Calculated properties

DFT-r2SCAN run on Ge_Ru substitutional defect in amorphous Ru50Ta50, mean over sites (remark: not checked against measurements; a learned potential made the glass; only 1 site gave a value; sites were chosen for an easy hop of the host's atom) finished: Eb(solute–V_Ru), neighbouring pair, positive for attraction = 0.22 eV, barrier to jump into a neighbouring Ru vacancy = 1.06 eV
PBEsol on r2SCAN geometries run on Al_Ru substitutional defect in amorphous Ru72B28, mean over sites (remark: not checked against measurements; a learned potential made the glass; some hops differ from the host atom's; sites were chosen for an easy hop of the host's atom) finished: Eb(solute–V_Ru), neighbouring pair, positive for attraction = 0.18 eV